First-principles data

hydroxylated α-Al2O3(1-102), with 4.1 terminal OH and 4.1 bridging OH per nm², etch step HBr(g) → Br (on 1 Al) + H (on 1 O) (HBr splitting its H-Br bond, starting over Al and O), 1.22 nm² cell | RPBE//r²SCAN+rVV10 (remark: not checked against measurements) | energy change on forming the product from the separated reactants -0.92 eV
α-cristobalite SiO2(101) surface with 4.9 single silanol groups per nm², band of the torsion of OH bonded to Hf (one mode per cell) at the reacting site before the step Hf-O-H* + AlMe3 → Hf-O-AlMe2* + CH4 (earlier: HfCl4 binds at O-H and loses Cl as HCl, then H2O replaces the grafted group's Cl with OH, releasing HCl (three times)), 1.6 nm² cell | rev-vdW-DF2 (remark: such values missed their lab check in r2SCAN+rVV10; less sure, as it couples to atoms that were held) | vibrational frequency in the harmonic approximation 419 cm^-1
unterminated 4H-SiC(11-20) surface, C atom (in C2H5Zn; bonded to 2 H, C and Zn, and to Si of the surface) of reacted ZnEt2 (split into C2H5Zn (on C and Si) and C2H5 (on Si)), coverage 0.93 per nm² | HSE06 ΔSCF on r²SCAN+rVV10 geometries (remark: its lab check passed, but had no case like this; other products may be lower) | EB(C 1s) (adsorbate-free surface E_vac = 0, calibrated to one experimental line) 290.01 eV | C 1s binding energy shift relative to the substrate peak 2.11 eV
SiH2I2 adsorbed on Ni/Si-terminated NiSi(111) precovered with 5.2 I per nm², 1.16 nm² cell | rev-vdW-DF2 (remark: it may split as it lands) | length of the I–Si bond in the adsorbed state 2.46 Å | length of the Si–H bond in the adsorbed state 1.49 Å
Si2Cl6* splitting into 2 SiCl3* on Si-terminated CoSi2(111) precovered with 8.1 Cl per nm², 1.12 nm² cell | RPBE//rev-vdW-DF2 (remark: the barrier may be too high, as the path starts above the reactants' lowest state; the layer rearranges into a higher form than its reference, and a lower one may exist; only an estimate, as no saddle converged; further bonds break past the saddle) | TS energy vs. gas-phase reactant 8.67 eV
HfSiO4 in I41/amd, Be on Hf's site | r²SCAN with HSE06 band edges (remark: a further charge may be stable) | q_max (stable charge states) 2 e | minimum stable charge state -2 e
amorphous indium gallium zinc oxide (In:Ga:Zn = 5:1:6 in atomic ratio) with interstitial chlorine, mean over sites | HSE06 + transition-state theory with r²SCAN prefactors (remark: a learned potential made the glass; not checked against measurements; a lower hop is often missed; one hop doesn't show how mobile it is) | log₁₀ of the minimum-barrier Cl site-to-site hop rate (per s), charge -1, at 100 °C -8.3 | log₁₀ of the minimum-barrier Cl site-to-site hop rate (per s), charge -1, at 250 °C -2.2 | log₁₀ of the minimum-barrier Cl site-to-site hop rate (per s), charge -1, at 400 °C 1.2
a Si vacancy near the interface of SiO2 on 4H-SiC(11-20), 2.3 Å into the 4H-SiC from interface 1, at a site bonded to 4 C | HSE06 (remark: one site in one model; the defect moves or rebonds away from this site; this method missed its lab check) | (-1/-2) charge transition level above the VBM of 4H-SiC 2.92 eV | depth of the -1/-2 charge transition level below the conduction band edge of 4H-SiC 0.21 eV | (-1/-2) charge transition level above the a-SiO2 VBM 5.32 eV | energy from the -1/-2 transition level up to the amorphous SiO2 CBM 2.15 eV